Calculated properties

| crystal | symmetry | functional | result |
|---|---|---|---|
| alpha-platinum(IV) oxide | No. 164 | r²SCAN+rVV10 | Pt 5d electron count per atom (filled states) 7.7; mean energy of the filled platinum 5d states measured from the valence band edge -3.77 eV; O 2p electron count per atom (filled states) 4.8; mean energy of the filled oxygen 2p states measured from the valence band edge -4.32 eV |
| KTlAl2Br8 | R-3 | r²SCAN+rVV10 | K 3p electron count per atom (filled states) 6.0; mean energy of the filled potassium 3p states measured from the valence band edge -11.89 eV; Tl 6s electron count per atom (filled states) 2.0; mean energy of the filled thallium 6s states measured from the valence band edge -3.16 eV; Tl 6p electron count per atom (filled states) 0.6; Al 3p electron count per atom (filled states) 1.6 |
| YZrAu | P21/m | r2SCAN | Y 4d electron count per atom (filled states) 2.1; Y 4d-band center vs. EF (occupied states) -2.01 eV; Zr 4d electron count per atom (filled states) 3.2; Zr 4d-band center vs. EF (occupied states) -1.50 eV; Au 5d electron count per atom (filled states) 9.5; Au 5d-band center vs. EF (occupied states) -5.34 eV |
| Ca3Ni2Cu2As4 | P-3m1 | r2SCAN | As 4p electron count per atom (filled states) 4.4; As 4p-band center vs. EF (occupied states) -3.32 eV |